PBEsol gives the (100) face of tetragonal RhV7 in No. 139 (film 4.2 angstroms in thickness) a density of states N(E) averaged over approximately EF ± 0.2 eV of 1.641 states/eV per atom.

r2SCAN+rVV10 gives the (001) face of monoclinic CoIr2Ge4 in No. 12 (film 11.1 angstroms in thickness) (remark: doubtful: it includes the strain energy of another functional's geometry) a surface formation energy of 1.69 J/m^2.

N12 predicts that the (11-20) surface of Cs3K2AuAs2 in R-3m (8.9 Å film) has a calculated bandgap of 0.00 eV.

PBEsol gives a neutral Ga-on-Ir antisite in LiIrGa2 in Fm-3m (32-atom cell) a density of states N(E) averaged over approximately EF ± 0.4 eV of 0.338 states/eV per atom.